Computed values

At the OFR2 level, Hf2Ir6C (Fm-3m) (remark: doubtful: it includes the strain energy of another functional's geometry) shows a ΔH_f of -0.67 eV atom⁻¹.

According to GGA-PBEsol, Ga2PSb (Cm) has a ΔH_f of -0.22 eV atom⁻¹.